First-principles data

Sn on the Bi site (Sn_Bi) in BiSb5Te9 [P3m1] (sublattice concentration 1/4) was studied in optB86b-vdW (remark: doubtful: it includes the strain energy of another functional's geometry), where its substitutional energy equals 0.01 eV. P on the N site (P_N) (next to 2 Si and 2 Sn) in Sn3GeSi2N8 [R3m] (sublattice concentration 1/16) was studied in PET-OMAD-S (machine-learned potential), where its substitutional energy equals 2.55 eV. Sn on the Zr site (Sn_Zr) in a sheet of ZrPtSSe3 (sublattice concentration 1/6) was studied in PBEsol, where its substitutional energy equals 2.98 eV. Hf on the Sr site (Hf_Sr) (9-fold site) in Sr2Ir2InSi [P4mm] (sublattice concentration 1/8) was studied in HSE06, where its substitutional energy equals 0.46 eV. Within WC, Li on the Cu site (Li_Cu) in Ru2NiCu [P4/mmm] (sublattice concentration 1/9) (remark: doubtful: it includes the strain energy of another functional's geometry) is found to have a substitutional energy of -0.11 eV. Within r²SCAN, Ir on the Rh site (Ir_Rh) (site 3 of 3) in LaRh3 [C2/m] (sublattice concentration 1/27) is found to have a substitutional energy of -0.13 eV. Within PBEsol, Sn substituting for Al (site 3 of 4) in Al4NP3 [Cm] (1 in 16) is found to have a substitutional energy of 1.95 eV. Bi on the Ge site (Bi_Ge) (next to 4 Si) in ordered Si0.5Ge0.5 [Imm2] (sublattice concentration 1/16) was studied in LAK, where its substitutional energy equals 2.03 eV. S on the Br site (S_Br) in a sheet of Sr2SeBr2 (sublattice concentration 1/14) was studied in SevenNet-l3i5 (machine-learned potential), where its substitutional energy equals 1.96 eV. In on the Sn site (In_Sn) (next to 4 S and 2 Se) in ZrSnS3Se [C2/m] (sublattice concentration 1/4) was studied in HSE06 (remark: doubtful: it includes the strain energy of another functional's geometry), where its substitutional energy equals 0.65 eV. Within MS-PBEl, Ca on the Ba site (Ca_Ba) in BaLaTe2 [R3m] (sublattice concentration 1/7) (remark: doubtful: it includes the strain energy of another functional's geometry) is found to have a substitutional energy of 0.69 eV. N on the As site (N_As) in Ga4PAs2Sb [P-4m2] (sublattice concentration 1/8) was studied in SevenNet-0 (machine-learned potential), where its substitutional energy equals 1.50 eV. B on the C site (B_C) in V4SnC2Se [P-6m2] (sublattice concentration 1/8) was studied in r²SCAN-L (remark: doubtful: it includes the strain energy of another functional's geometry), where its substitutional energy equals 0.29 eV. Al on the Si site (Al_Si) in Ca3SiO5 [P6_3mc] (sublattice concentration 1/4) was studied in PBEsol (remark: doubtful), where its substitutional energy equals 1.99 eV. Li on the Cd site (Li_Cd) in NaTlCdTe2 [C2/m] (sublattice concentration 1/6) was studied in AM05 (remark: doubtful: it includes the strain energy of another functional's geometry), where its substitutional energy equals -0.28 eV. Hf substituting for Sn (3-fold site) in SnSTe [R3m] (1 in 8) was studied in PBEsol, where its substitutional energy equals -2.27 eV. In on the Ag site (In_Ag) in PtAg3 [Pm-3m] (sublattice concentration 1/24) was studied in PET-OMAD-S (machine-learned potential), where its substitutional energy equals -1.19 eV. Ni on the Pd site (Ni_Pd) (site 3 of 4) in Pd20Te7 [R-3] (sublattice concentration 1/20) was studied in PBEsol, where its substitutional energy equals 0.66 eV. Within PBEsol+D3(BJ), Sb substituting for Te in 1T-SiTe2 [P-3m1] (1 in 36) (remark: doubtful: it includes the strain energy of another functional's geometry) is found to have a substitutional energy of 0.53 eV. Te on the Sb site (Te_Sb) (next to 4 Ga) in InGa4As2Sb3 [I-4m2] (sublattice concentration 1/15) was studied in LDA (remark: doubtful: it includes the strain energy of another functional's geometry), where its substitutional energy equals -0.08 eV. Pb substituting for Al in RuAl2 [Fddd] (1 in 32) was studied in r²SCAN, where its substitutional energy equals 3.57 eV. Within PBEsol, Si on the As site (Si_As) (next to 1 As) in ordered In0.5Al0.5As [Amm2] (sublattice concentration 1/18) is found to have a substitutional energy of 0.24 eV. Ba substituting for Sr in Sr2Ca3LaTe6 [C2/m] (1 in 6) was studied in PET-OMat-S (machine-learned potential), where its substitutional energy equals 0.05 eV. Within optPBE-vdW, As on the Te site (As_Te) in Cd2HgSeTe2 [C2] (sublattice concentration 1/8) (remark: doubtful: it includes the strain energy of another functional's geometry) is found to have a substitutional energy of 1.15 eV.